Computed values

At the linear response in r2SCAN level, Ni7Ge3 in C2/m shows a λ of 0.28.

According to r2SCAN, of the electrons alone, at long wavelengths, CsCuO in I4/mmm has a linear birefringence of 0.165 and a refraction index of 1.944.

At the r²SCAN level, the (11-20) facet of PaPt2Al in P63/mmc shows a workfunction of 4.00 eV.

According to r²SCAN, Pb4Hf3TeO13 in R3m has a volumetric mass density of 9.22 g cm⁻³, an energy above the convex hull of competing phases of -11 meV/atom and a cohesive energy (E_coh) of 5.68 eV atom⁻¹.